Simulation summary

K2Ba5S2 (space group P-3m1) by r²SCAN+rVV10 → crystal density 2.89 g/cm^3, ΔE vs. competing phases 43 meV per atom, E_coh 3.17 eV per atom, N(E_F) 0.52 per eV per atom
InAlO3 (space group P63/mmc) by r2SCAN → crystal density 5.80 g/cm^3, ΔE vs. competing phases 32 meV per atom, E_coh 5.45 eV per atom
copper(I) nitrate (CuNO3) (space group R-3c) by r²SCAN+U+rVV10 → crystal density 4.15 g/cm^3, ΔE vs. competing phases 112 meV per atom
PaVO5 (space group Pnma) by r2SCAN → crystal density 5.10 g/cm^3, ΔE vs. competing phases -16 meV per atom, E_coh 6.78 eV per atom
Fe2SiB2 (space group Cmmm) by r2SCAN → crystal density 6.31 g/cm^3, ΔE vs. competing phases 116 meV per atom, E_coh 5.40 eV per atom, N(E_F) 0.26 per eV per atom
BeAl2Si34C36 (space group Cm) by r2SCAN → crystal density 3.19 g/cm^3, ΔE vs. competing phases 40 meV per atom, E_coh 6.34 eV per atom
UN (space group R-3m) by r²SCAN+rVV10 → crystal density 14.31 g/cm^3, ΔE vs. competing phases -120 meV per atom, E_coh 6.95 eV per atom, N(E_F) 0.63 per eV per atom [expt.: UN (NaCl type, Fm-3m): density = 14.4 g/cm³ (theoretical density); UN (cubic, Fm-3m): cohesive energy = 6.68 eV per atom (atomization enthalpy at 298 K, thermochemical cycle)]
AgCd26Se26At (space group R3m) by HSEsol → crystal density 5.76 g/cm^3, ΔE vs. competing phases 11 meV per atom
calcium tin antimonide (CaSn2Sb2) (space group R-3m) by r2SCAN → crystal density 5.57 g/cm^3, ΔE vs. competing phases -5 meV per atom, E_coh 3.17 eV per atom, N(E_F) 0.06 per eV per atom
ScHf8TiN12 (space group P-1) by r2SCAN → crystal density 10.34 g/cm^3, ΔE vs. competing phases 20 meV per atom, E_coh 7.23 eV per atom, N(E_F) 0.18 per eV per atom
OsAsP (space group P212121) by r2SCAN → crystal density 10.32 g/cm^3, ΔE vs. competing phases 17 meV per atom, E_coh 5.19 eV per atom
Ru2Ir3Sb5Te5 (space group Pc) by r²SCAN+rVV10 → crystal density 10.07 g/cm^3, E_coh 4.60 eV per atom
YMg5Zn14O(OH)20F19 (space group P1) by r2SCAN → crystal density 4.22 g/cm^3, ΔE vs. competing phases 34 meV per atom, E_coh 4.01 eV per atom
hafnium nitride (HfN) (space group P63/mmc) by PBEsol → crystal density 14.00 g/cm^3, ΔE vs. competing phases -67 meV per atom, N(E_F) 0.12 per eV per atom [expt.: HfN (cubic, Fm-3m): density = 13.8 g/cm³ (298 K)]
cadmium beryllium telluride (CdBe4Te5) (space group I-4m2) by r²SCAN+rVV10 → crystal density 5.31 g/cm^3, E_coh 3.38 eV per atom
TaNbO5 (space group Cm) by r²SCAN+rVV10 → crystal density 6.07 g/cm^3, ΔE vs. competing phases 33 meV per atom, E_coh 7.19 eV per atom
ScTa24As16S16 (space group Pm) by r2SCAN → crystal density 9.68 g/cm^3, ΔE vs. competing phases 17 meV per atom, E_coh 6.00 eV per atom, N(E_F) 0.21 per eV per atom
Hf2B3Sb (space group C2/m), no spin by r²SCAN+rVV10 → crystal density 10.26 g/cm^3, E_coh 6.72 eV per atom, N(E_F) 0.208 per eV per atom
tantalum gold nitride (Ta3Au2N2) (space group P63/mmc) by r2SCAN → crystal density 16.65 g/cm^3, ΔE vs. competing phases 160 meV per atom, E_coh 6.39 eV per atom, N(E_F) 0.48 per eV per atom
α-germanium selenide (space group Pnma), no spin by r²SCAN+rVV10 → crystal density 5.32 g/cm^3, E_coh 3.59 eV per atom [expt.: GeSe (Pnma): cohesive energy = 642 kJ/mol (heats of formation); GeSe (orthorhombic, Pnma): density = 5.6 g/cm³ (298 K)]
NaMn3Ir2As (space group P4/nmm) by r2SCAN → crystal density 9.58 g/cm^3, E_coh 4.51 eV per atom, N(E_F) 0.38 per eV per atom
sodium gadolinium osmium silicide (NaGd2Os5Si5) (space group P4/nmm) by r2SCAN → crystal density 10.48 g/cm^3, ΔE vs. competing phases 154 meV per atom, E_coh 6.11 eV per atom, N(E_F) 0.49 per eV per atom
hafnium molybdenum nitride (HfMo7N12) (space group Cm) by r2SCAN → crystal density 7.50 g/cm^3, ΔE vs. competing phases 44 meV per atom, E_coh 5.80 eV per atom, N(E_F) 0.21 per eV per atom
Nb2CoOsSn2 intermetallic (space group I-42d) by PBEsol → crystal density 10.06 g/cm^3, ΔE vs. competing phases 115 meV per atom, N(E_F) 0.97 per eV per atom
B4AsP3 (space group P63mc) by r²SCAN+rVV10 → crystal density 3.62 g/cm^3, ΔE vs. competing phases 22 meV per atom, E_coh 5.24 eV per atom
Ba2H2Te (space group I4/mmm) by r²SCAN+rVV10 → crystal density 5.08 g/cm^3, ΔE vs. competing phases -8 meV per atom, E_coh 3.58 eV per atom
calcium tin telluride (Ca2Sn5Te8) (space group P4/mmm) by r2SCAN → crystal density 5.67 g/cm^3, ΔE vs. competing phases 78 meV per atom, E_coh 3.19 eV per atom, N(E_F) 0.55 per eV per atom
Pt2Ag2Hg3 intermetallic (space group I4/mmm) by r2SCAN → crystal density 15.04 g/cm^3, ΔE vs. competing phases 158 meV per atom, E_coh 2.60 eV per atom, N(E_F) 0.32 per eV per atom
Bi2Zn13SnO8F24 (space group P2/m) by r²SCAN+rVV10 → crystal density 5.83 g/cm^3, ΔE vs. competing phases 43 meV per atom, E_coh 3.83 eV per atom
strontium niobium selenide (SrNb2Se4) (space group Pbcm) by r²SCAN+rVV10 → crystal density 5.88 g/cm^3, ΔE vs. competing phases 23 meV per atom, E_coh 5.16 eV per atom
scandium chromate (Sc2Cr3O12) (space group Pbcn) by r²SCAN+rVV10 → crystal density 2.72 g/cm^3, ΔE vs. competing phases -76 meV per atom, E_coh 5.60 eV per atom
Be2V2O7 (space group P-1) by r²SCAN+rVV10 → crystal density 3.50 g/cm^3, ΔE vs. competing phases 79 meV per atom, E_coh 6.03 eV per atom